Calculations on ordered Mg0.25Cd0.5Zn0.25S in P3m1 with PET-OMat-S (machine-learned potential) yield an E_f of -0.86 eV atom⁻¹.
With SevenNet-0 (machine-learned potential), we obtain for PbSnO2S in P4/mmm an E_f of -0.86 eV atom⁻¹.
With SevenNet-0 (machine-learned potential), we obtain for SrCuMnAs2 in I-4m2 an E_f of -0.57 eV atom⁻¹.
With GGA-PBEsol, we obtain for ZrSi2CGe2 in P3m1 an E_f of 0.11 eV atom⁻¹.
With r²SCAN, we obtain for Fe7Co in Cmmm an E_f of -0.06 eV atom⁻¹.
With GGA-PBE, we obtain for Cs2TlMnF6 in Fm-3m an E_f of -2.51 eV atom⁻¹.
Calculations on Cs2SnBrI5 in I4mm with PET-OMAD-S (machine-learned potential) yield an E_f of -1.13 eV atom⁻¹.
With GGA-PBEsol, we obtain for TiGe in I-4m2 an E_f of -0.36 eV atom⁻¹.
With MS2, we obtain for In2AlAs3 in Pm (remark: doubtful: it includes the strain energy of another functional's geometry) an E_f of -0.34 eV atom⁻¹.
With r2SCAN+rVV10, we obtain for BiSbTe3 in C2/m (remark: doubtful: it includes the strain energy of another functional's geometry) an E_f of -0.13 eV atom⁻¹.
With DFT-LDA, we obtain for Na2H2OTe in Pm an E_f of -0.89 eV atom⁻¹.
With DFT-LDA, we obtain for BaAl2HfO6 in P4/mmm an E_f of -3.42 eV atom⁻¹.
With GGA-PBEsol, we obtain for Y2ScInN4 in R-3m an E_f of -1.41 eV atom⁻¹.
Calculations on SnSiWO6 in R3 with MS2 (remark: doubtful: it includes the strain energy of another functional's geometry) yield an E_f of -2.01 eV atom⁻¹.
Calculations on VNbO4 in Cmmm with r²SCAN (remark: doubtful: it includes the strain energy of another functional's geometry) yield an E_f of -2.70 eV atom⁻¹.
Calculations on NbS2 in P63/mmc with PBE+D3(BJ) yield an E_f of -1.17 eV atom⁻¹. Experiment gives NbS2 (phase not stated) a formation enthalpy of -356 kJ/mol (298.15 K).
Calculations on ordered Sn0.4Ge0.6S0.2Se0.8 in Cm with PET-OMat-S (machine-learned potential) yield an E_f of -0.29 eV atom⁻¹.
With GGA-PBEsol, we obtain for ordered Zr0.2Ti0.8N in Immm an E_f of -1.91 eV atom⁻¹.
With DFT-LDA, we obtain for K2ReF4Cl2 in P4/mmm (remark: doubtful: it includes the strain energy of another functional's geometry) an E_f of -1.74 eV atom⁻¹.
Calculations on Sc2GeSb2Se7 in P-3m1 with r²SCAN (remark: doubtful: it includes the strain energy of another functional's geometry) yield an E_f of -0.91 eV atom⁻¹.
Calculations on WCr7 in P2/m with GGA-PBE (remark: doubtful: it includes the strain energy of another functional's geometry) yield an E_f of 0.09 eV atom⁻¹.
With GGA-PBEsol, we obtain for NbSiC2 in P63mc an E_f of 0.12 eV atom⁻¹.
With PET-MAD-S 1.6 (machine-learned potential), we obtain for Ti4PtPd3Si8 in Pm an E_f of -0.52 eV atom⁻¹.
With SevenNet-0 (machine-learned potential), we obtain for ordered LiTa0.5Nb0.5O3 in R-3 an E_f of -2.61 eV atom⁻¹.